First-principles data

Q: What does r²SCAN give for a neutral aluminum monovacancy in ordered Ga<sub>0.5</sub>Al<sub>1.5</sub>O<sub>3</sub> in R-3 (Wyckoff position 6c at (0, 0, 0.43), Al-rich limit)?
A: The formation enthalpy is 12.75 eV.

Task: estimate the r2SCAN with HSE06 band edges result for substitutional magnesium on the gallium site in wolframite-type GaTaO<sub>4</sub>.
Answer: number of unpaired electrons per defect of charge +1 0.00, number of unpaired electrons per defect of charge 0 1 and number of unpaired electrons per defect of charge -1 0.00

Task: estimate the r²SCAN result for the (In_Ta + Ta_In) defect complex in Sr<sub>2</sub>InTaO<sub>6</sub> in C2/m (charge: 0).
Answer: energy cost of swapping two nearby atoms 1.05 eV

Q: What does r2SCAN+rVV10 give for La<sub>2</sub>FeC in Immm?
A: The center-to-center distance between adjacent layers in the bulk is 7.31 angstrom and the min. interlayer contact length is 4.53 angstrom.